We ran r2SCAN meta-GGA on ReP3 (space group Pnma) and found that its density is 7.47 g/cm³, its energy above competing phases is 13 meV/atom and its cohesive energy is 4.84 eV/atom. When ReP3 (phase not stated) is measured, the density is 7.3 g/cm³ (pycnometer).

When SrAg (space group Cmcm) is calculated with r2SCAN meta-GGA, the density is 5.13 g/cm³, the energy above competing phases is -34 meV/atom, the cohesive energy is 2.62 eV/atom and the states at Fermi level is 0.61 per eV per atom. Experiment gives SrAg (orthorhombic, Pnma) a density of 5.13 g/cm³ (X-ray diffraction).

We ran r2SCAN meta-GGA on Sr2Cu15Zn2 (space group R-3m) and found that its density is 7.68 g/cm³, its energy above competing phases is 28 meV/atom, its cohesive energy is 3.46 eV/atom and its states at Fermi level is 0.33 per eV per atom.

We ran r2SCAN meta-GGA on Sr4(CN2)N2 (space group Pnma) and found that its density is 4.12 g/cm³, its energy above competing phases is -9 meV/atom and its cohesive energy is 4.61 eV/atom.

When magnesium tetraboride (space group Pnma) is calculated with r2SCAN+rVV10, the density is 2.53 g/cm³, the energy above competing phases is -3 meV/atom and the cohesive energy is 5.58 eV/atom. In the lab, MgB4 (Pnma) shows a density of 2.495 g/cm³ (pycnometry).

We ran r2SCAN+rVV10 on Ba3Zr2O7 (space group I4/mmm) and found that its density is 6.14 g/cm³, its energy above competing phases is -1 meV/atom and its cohesive energy is 6.76 eV/atom.

We ran r2SCAN meta-GGA on Cu2Al (space group P63/mmc) and found that its density is 6.88 g/cm³, its energy above competing phases is 45 meV/atom, its cohesive energy is 3.98 eV/atom and its states at Fermi level is 0.17 per eV per atom.

We ran r2SCAN meta-GGA on Mg2Zn3Te5 (space group C2) and found that its density is 4.79 g/cm³, its energy above competing phases is 14 meV/atom and its cohesive energy is 2.67 eV/atom.